Calculated properties

compound & space group & system & theory & remark & result & measured \\
\hline
BaMg3SiN4 & I4_1/a & - & DFT-r2SCAN & - & calculated band-gap energy 2.88 eV & BaMg3SiN4 (P-1): band gap = 4.0 eV (approximate) \\
SrNi2Sb2(001) surface & I4/mmm & terminated by half a plane of Sr, with Sb beneath & DFT-r2SCAN & - & direction-averaged surface stress (tensile positive) 0.9 N/m & - \\
BN & F-43m & interstitial H next to interstitial H & DFT-HSE06 & - & E(2+/0) - E_VBM 1.94 eV; E_CBM - E(2+/0) 3.85 eV & - \\
AgZn3InS5(021) surface & P1 & AgZn3InS4-terminated, with S beneath, from the bulk band edges & DFT-HSE06 & - & IP 6.53 eV & - \\
BaCuScTe2Se & Cmcm & N(Se) defect & DD-RSH-CAM & - & E(0/1−) - E_VBM 0.01 eV; E_CBM - E(0/1−) 1.21 eV & - \\
GdAg2Si2 & I4/mmm & (101) surface, ending in half a plane of Gd over Ag & DFT-r2SCAN & - & local magnetic moment of the topmost Gd atoms 7.11 μB & - \\
Ba4AgAuO6 & Cmcm & self-trapped hole & DFT-r2SCAN & - & trapping energy E_trap 0.08 eV & - \\
diamond cubic silicon & Fd-3m & nearest-neighbor C(i)–Zn(Si) pair & DFT-HSE06 & Zn_Si–C_i can rearrange into a lower defect & E(1−/2−) - E_VBM 1.11 eV; E_CBM - E(1−/2−) 0.04 eV & - \\
Ni3Sb4O6F6 & I-43m & - & r²SCAN+U & - & heat of formation -1.90 eV per atom & - \\
Ag2MgSiSe3S & Cm & v(Mg) defect, growth conditions giving the lowest defect formation energy & r²SCAN with HSE06 band edges & further charges may be stable & defect formation energy E^f for a mid-gap Fermi level 0.44 eV & - \\
ZrP2O7 (zirconium pyrophosphate) & Pnnm & F(O) defect, 8h site at (0.2, 0.93, 0.27), under the most favorable growth conditions for the defect & r²SCAN with HSE06 band edges & The perfect crystal gains by a distortion that a defect or a carrier set off in another calculation, so it is probably unstable at 0 K, and these numbers are for the undistorted form & formation energy E_f of the defect with charge +1 for a Fermi level at the top of the valence band -2.67 eV; formation energy E_f of the defect with charge 0 for a Fermi level at the top of the valence band 1.96 eV; formation energy E_f of the defect with charge -1 for a Fermi level at the top of the valence band 5.33 eV & - \\
AgCuNi2F8 & Cmmm & - & DFT-r2SCAN & - & cell volume per atom 11.9 Å3/atom & - \\